First-principles data

Formula, Symmetry, Method, Result
monoclinic In2Ga3Bi intermetallic, C2/m, r2SCAN meta-GGA, absorption of a small sphere in water (400 to 700 nm) 8.4 μm²/μm³; absorption of a small sphere in water (700 to 1350 nm) 2.5 μm²/μm³
orthorhombic VBeH (vanadium beryllium hydride), Cmcm, r2SCAN meta-GGA, resistivity times mean free path along worst axis 44.9 ×10⁻¹⁶ Ω m²
BaY2S3, P-3m1, HSE06 hybrid DFT, calculated band gap 0.00 eV
hexagonal Ca2Co3O8 (calcium cobalt oxide), P6_3mc, r2SCAN+U, other spins edge below the valence band top 0.33 eV; other spins edge above the conduction band bottom 0.33 eV
tetragonal FeHgAsO, P4/nmm, r2SCAN meta-GGA, nearest neighbours (Fe–O) 2.08 Å; nearest neighbours (Fe–As) 2.39 Å; nearest neighbours (Hg–As) 2.73 Å
AgAuSe4, P2/c, HSE06 hybrid DFT, calculated band gap 0.56 eV
orthorhombic AgZrSnS4 (silver zirconium tin sulfide), Imma, r2SCAN meta-GGA, wavelength (dip in reflectance) 580 nm; reflectance (dip in reflectance) 24 %
BaSeCl, Immm, r2SCAN+rVV10, field gradient Vzz (Ba) 2.03 ×10²¹ V/m²; field gradient's asymmetry (Ba) 0.57; quadrupole coupling size (Ba) 11.6 MHz; highest NQR line (Ba) 6.09 MHz; field gradient Vzz (Se) 59.7 ×10²¹ V/m²; field gradient's asymmetry (Se) 0.03